Computed values

[r²SCAN] SrYAl4 (F-43m), +1% biaxial strain in the (110) plane: softest optical mode frequency at q = 0 (negative if unstable) = 137.6 1/cm
[r²SCAN] TiSnGe₂O₈ (Imm2, #44): softest optical mode frequency at q = 0 (negative if unstable) = 95.56 1/cm
[PBEsol] GaAl2N3 (Imm2), at 6 GPa: softest optical mode frequency at q = 0 (negative if unstable) = 210.8 1/cm, average lattice thermal conductivity at 300 K = 123.0 W/(m·K), direction-averaged lattice contribution to the thermal conductivity at 300 K with every element isotopically pure = 129.6 W/(m·K)
[HSE06] BiSbS3 (P21/m): softest optical mode frequency at q = 0 (negative if unstable) = -108.2 1/cm
[r²SCAN] intermetallic Cu₃Sn₄ (C2/m, #12), +1.12% shear strain between [100] and [010]: softest optical mode frequency at q = 0 (negative if unstable) = 67.20 1/cm
[PBEsol] SnSi3 (P3m1): softest optical mode frequency at q = 0 (negative if unstable) = 38.54 1/cm
[PET-MAD-S 1.6+D3(BJ) (machine-learned potential)] Te₂As₂S (R-3m, #166): softest optical mode frequency at q = 0 (negative if unstable) = -29.14 1/cm
[r²SCAN] magnesium selenide (MgSe) (P4₂/mnm, #136): softest optical mode frequency at q = 0 (negative if unstable) = 13.76 1/cm, average lattice thermal conductivity at 300 K = 10.50 W/(m·K), lattice thermal conductivity perpendicular to the c axis at 300 K = 9.336 W/(m·K), phonon thermal conductivity along the c-axis at 300 K = 12.82 W/(m·K), direction-averaged lattice contribution to the thermal conductivity at 300 K with every element isotopically pure = 11.03 W/(m·K)
[PBEsol] magnesium indium niobium oxide (Mg₂InNbO₆) (R3, #146), on the lattice of Mg2LaNbO6: softest optical mode frequency at q = 0 (negative if unstable) = 145.2 1/cm
[PBEsol] scandium zinc rhodium oxide (ScZnRhO₄) (Imma, #74), +1.5% biaxial strain in the (100) plane, other dimensions held: softest optical mode frequency at q = 0 (negative if unstable) = 103.1 1/cm
[PET-OMat-S (machine-learned potential)] niobium palladium silicide (Nb₂PdSi₂) (Immm, #71): softest optical mode frequency at q = 0 (negative if unstable) = 101.8 1/cm
[LDA] Ge₂P₂Te₅ (P-3m1, #164): softest optical mode frequency at q = 0 (negative if unstable) = -74.09 1/cm
[HSE06] intermetallic CaCoCu₂ (R3m, #160): softest optical mode frequency at q = 0 (negative if unstable) = 70.67 1/cm
[MACE-MPA-0 (machine-learned potential)] Pt₃Pd₃Ge₂Si (Amm2, #38): softest optical mode frequency at q = 0 (negative if unstable) = 52.85 1/cm
[PBEsol] TiWRuC (P-6m2): softest optical mode frequency at q = 0 (negative if unstable) = 55.97 1/cm, phonon-limited in-plane resistivity ρab at 300 K = 24.51 micro-ohm cm, phonon-induced electrical resistivity in the c direction at 300 K = 105.9 micro-ohm cm, λ = 0.493, electronic mean free path ℓ at 300 K = 4.218 nm
[PET-MAD-S 1.6 (machine-learned potential)] BaInGa3 (I-4m2), +3% biaxial strain in the (001) plane, other dimensions held: softest optical mode frequency at q = 0 (negative if unstable) = 60.42 1/cm
[rVV10] HfTi₄S₄Se₆ (P3m1, #156), -3.6% uniaxial strain along [1-100]: softest optical mode frequency at q = 0 (negative if unstable) = 14.65 1/cm
[r²SCAN] calcium tin nitride (Ca₄SnN₄) (P-1, #2), on the lattice of Ca4TiN4: softest optical mode frequency at q = 0 (negative if unstable) = 87.24 1/cm
[PBEsol] HfGe3Si2N8 (R3m): softest optical mode frequency at q = 0 (negative if unstable) = 134.8 1/cm, mean clamped-ion dielectric constant = 7.104, lattice thermal conductivity perpendicular to the c axis at 300 K = 11.22 W/(m·K), polarization-averaged long-wavelength refractive index = 2.665
[PBEsol] Sr₂ZnO₂ClBr (I4mm, #107): softest optical mode frequency at q = 0 (negative if unstable) = 79.91 1/cm, mean clamped-ion dielectric constant = 4.019, polarization-averaged long-wavelength refractive index = 2.005, birefringence (ne − no) = 0.002
[r²SCAN] ordered GaAs₀.₆₂₅Sb₀.₃₇₅ (R3m, #160): softest optical mode frequency at q = 0 (negative if unstable) = 28.46 1/cm, average lattice thermal conductivity at 300 K = 19.33 W/(m·K), lattice thermal conductivity perpendicular to the c axis at 300 K = 22.07 W/(m·K), phonon thermal conductivity along the c-axis at 300 K = 13.85 W/(m·K), direction-averaged lattice contribution to the thermal conductivity at 300 K with every element isotopically pure = 19.73 W/(m·K)
[GFN1-xTB (tight binding)] ordered AlP₀.₇₅As₀.₂₅ (I-42m, #121): softest optical mode frequency at q = 0 (negative if unstable) = 100.8 1/cm
[PBEsol] PdCu2 (C2/m), +1.2% uniaxial strain along [100]: softest optical mode frequency at q = 0 (negative if unstable) = 110.1 1/cm
[SevenNet-0 (machine-learned potential)] tin oxide (SnO₂) (P2₁, #4): softest optical mode frequency at q = 0 (negative if unstable) = 10.16 1/cm
[PBEsol] CsKLi₂Sn₂S₄ (Cm, #8): softest optical mode frequency at q = 0 (negative if unstable) = 24.30 1/cm
[PBEsol] MgScZn (P-62m): softest optical mode frequency at q = 0 (negative if unstable) = 113.3 1/cm
[PBEsol] W₃SiGe₅ (C2, #5), +1.8% shear strain between [001] and [010]: softest optical mode frequency at q = 0 (negative if unstable) = 113.9 1/cm
[r²SCAN] scandium yttrium tantalum oxide (ScYTa₂O₈) (P2, #3): softest optical mode frequency at q = 0 (negative if unstable) = 98.47 1/cm, mean clamped-ion dielectric constant = 4.459, polarization-averaged long-wavelength refractive index = 2.112
[PBEsol] K2NiF2Br2 (C2/m): softest optical mode frequency at q = 0 (negative if unstable) = 68.31 1/cm
[r²SCAN] intermetallic HfTiPd (P4/nmm, #129): softest optical mode frequency at q = 0 (negative if unstable) = 74.45 1/cm
[r²SCAN] D019 Fe₃Sn (P6₃/mmc, #194), +1% uniaxial strain along [1-100]: softest optical mode frequency at q = 0 (negative if unstable) = 99.69 1/cm
[r²SCAN] cesium oxide (CsO) (Cmce, #64), +2.25% uniaxial strain along [010], other dimensions held: softest optical mode frequency at q = 0 (negative if unstable) = 34.15 1/cm, mean clamped-ion dielectric constant = 2.998, polarization-averaged long-wavelength refractive index = 1.732